Computed values

formula & space group & case & functional & remark & result \\
\hline
non-crystalline HfO2 layer over a non-crystalline SiO2 underlayer & - & Hf atom (bonded to 7 O at 2.04 to 2.29 Å; bonded to the added O; 3.1 Å into the amorphous HfO2 from the interface) at interstitial O (charge -2; 1.1 Å into the amorphous HfO2 from the interface) in a stack & PBEsol ΔSCF on HSE06 geometries & atoms' shifts narrowly missed their lab check; one small model of the interface; the frozen core made Hf's shifts 21% too large in test molecules & hafnium 4f binding energy minus its average over the interior of the amorphous HfO2 lacking the defect -0.19 eV; initial-state term of the Hf 4f XPS chemical shift, measured from the mean peak position within the amorphous HfO2 layer of the model without the defect -0.21 eV; core-hole relaxation contribution to the Hf 4f chemical shift vs. the defect-free a-HfO2 interior average 0.02 eV \\
a-InGaO (In:Ga = 1:5) & - & O atom (bonded to 3 Ga; 2.77 Å from the defect) (the higher in coupling of 2 such) at an O vacancy with one H 2.9 Å away (charge -1; as H on metal; the missing O was bonded to 4 Ga; the metals nearest to the vacant site are Ga at 1.4 Å, Ga at 1.5 Å, Ga at 2.4 Å, Ga at 3.5 Å and Ga at 3.8 Å) & DFT (r2SCAN) & such values missed their lab check; a learned potential made the glass; metals trap two of the electrons, and in HSE06 such forms are almost never as stable as charge +1 & C_Q(¹⁷O) 6.62 MHz; quadrupole asymmetry parameter η 0.43 \\
Mo3Si & Pm-3n & freestanding NW (wire axis ∥ [110], D = 0.43 nm), 7 atoms per repeat, as Mo5Si2 & DFT (r2SCAN) & magnetic here, unlike the bulk, perhaps spuriously & mean bond-length relaxation (d_relaxed − d_ideal)/d_ideal from the ideal cut -5.0 %; largest center-to-center distance between atoms across the nanowire 3.5 Å \\
gallium vacancy near the heterointerface of pseudomorphic Al0.25Ga0.75N grown on GaN(0001) & - & 1.6 Å into the Al0.25Ga0.75N from interface 1, the Ga face, (0001), of GaN against Al0.25Ga0.75N, at a site bonded to 4 N & hybrid DFT (HSE06) & one site in one model; this method missed its lab check & E(-1/-2) − EV, with EV of Al0.25Ga0.75N 1.93 eV; (-1/-2) charge transition level below the CBM of Al0.25Ga0.75N 1.78 eV; E(-2/-3) − EV, with EV of GaN 2.23 eV; (-2/-3) charge transition level below the CBM of GaN 0.98 eV; E(-2/-3) − EV, with EV of Al0.25Ga0.75N 2.43 eV; (-2/-3) charge transition level below the CBM of Al0.25Ga0.75N 1.29 eV \\
oxygen on the nitrogen site near the SiO2/Si3N4 interface & - & 2.4 Å into the amorphous Si3N4 from interface 2, at a site bonded to 3 Si & hybrid DFT (HSE06) & one site in one model; shallow levels aren't counted & thermodynamically stable charge state for all Fermi levels in the gap of amorphous Si3N4 1 e \\
intermediate of the gas-phase ligand exchange Ru(acac)2(CO)2 + AlCl3 → Ru(acac)Cl(CO)2 + Al(acac)Cl2 & - & singlet, with both the old and the new bonds; acac: acetylacetonate & r2SCAN-D4//ωB97X-D3(BJ) & not checked against measurements & H_rel (298 K, separated reactants as zero) -143.1 kJ mol⁻¹ \\
ZnInGaO4 & R3m & Sb on Zn's site, ordered model, charge +2, 1 unpaired electron, no free-carrier scattering, averaged over directions & PBEsol (partly with r2SCAN force constants) + T-matrix and Boltzmann transport & the same calculation in r2SCAN missed its lab check on dopants that give free carriers; the defect's scattering is probably a little low; leaves out scattering by the defect's spin or reorientation; the real, disordered material conducts heat much less well & kL (300 K, defect conc. 1e17 cm⁻³) 22.7 W/(m K); phonon thermal conductivity at room temperature and a defect density of 1 × 10¹⁸ cm⁻³ 22.5 W/(m K); lattice thermal conductivity (LTC) with 1 × 10^19 defects/cm^3 at room temperature 21.1 W/(m K); 300 K lattice thermal conductivity at a defect density of 1E20 cm-3 15.4 W/(m K); κL at room temperature with 1 × 10²¹ defects/cm³ 7.45 W/(m K) \\
[1-210]-tilt (10-16) symmetric grain boundary in hexagonal close-packed titanium & - & - & DFT-PBEsol & not checked against measurements & ideal work of separation 3.72 J m⁻² \\
MoSi2 & I4/mmm & isolated 1.13 nm thick (110) slab, 5 atomic layers, with 5.6 Cl atoms/nm² adsorbed in an ordered layer on the top face & DFT (r2SCAN) & - & separation of atomic planes 1 and 2 from the top after relaxation 2.237 Å; separation of atomic planes 2 and 3 from the top after relaxation 2.274 Å; separation of atomic planes 3 and 4 from the top after relaxation 2.270 Å \\
Mn/Al(110) (single adatom) & - & - & transition-state theory on RPBE with r2SCAN+rVV10's prefactor & the same calculation in r2SCAN+rVV10 missed its lab check on barriers; the adatom is metastable, as it's lower once it enters or rearranges the surface & per-path rate constant for hopping in the lowest-barrier direction at 25 °C 1600 s⁻¹; per-path rate constant for hopping in the lowest-barrier direction at 100 °C 130000 s⁻¹; per-path rate constant for hopping in the lowest-barrier direction at 250 °C 1.8e+07 s⁻¹; per-path rate constant for hopping in the lowest-barrier direction at 400 °C 2.8e+08 s⁻¹ \\
intermediate of the gas-phase oxidative addition NbCp(CO)3 + SiH2Cl2 → NbH(SiHCl2)Cp(CO)3 & - & singlet, with both the old and the new bonds & PW6B95-D3(BJ)//ωB97X-D3(BJ) & not checked against measurements & H_rel (298 K, separated reactants as zero) -104.5 kJ mol⁻¹ \\
Ge-Ge scission by HF2⁻(aq) (Ge model cluster: Ge(GeH3)(OH)2-GeH3) & - & no further explicit waters, etchant at 1 mol/L, associative path & ωB97M-V/SMD//B3LYP-D4 & this method missed its lab check; with so few waters the barrier may be far off; ωB97M-V's barriers for Ge and SiGe are far above those from measured etch rates & gas-phase electronic contribution to ΔG‡ at 25 °C -50.4 kJ mol⁻¹; implicit solvation contribution to the free energy barrier at 25 °C 128.7 kJ mol⁻¹; vibrational zero-point term in the activation Gibbs energy at T = 25 °C -11.9 kJ mol⁻¹; thermal enthalpy term in the activation free energy at 25 °C 2.3 kJ mol⁻¹; entropic component of the activation free energy (−TΔS, 25 °C) 32.9 kJ mol⁻¹ \\